Simulation summary

Crystal & Space group & System & Functional & Result \\
\hline
NiO & - & sheet, +2.4% uniaxial strain in its plane, at right angles to a shortest lattice vector & PBE+U & maximum local spin moment 1.789 μ_B \\
Os4HgPb & P-6m2 & - & PBEsol & total magnetic moment per atom 0.26 μ_B/atom \\
monoclinic Cu$_{2}$Ag$_{3}$Cl$_{5}$ & C2/m & (010) plane strained biaxially by -1% & PBEsol & a-axis lattice constant 13.03 Å; unit-cell edge length b 4.133 Å; unit-cell parameter c 8.779 Å; volumetric mass density 4.998 g/cc; avg. NN distance r$_{NN}$ 2.391 Å; d$_{min}$(Cl–first shell) 2.276 Å \\
rhombohedral SnBaTe$_{2}$ & R$\bar{3}$m & - & revPBE & elastic stiffness constant C$_{33}$ 49.69 GPa; elastic stiffness constant C$_{44}$ 27.49 GPa \\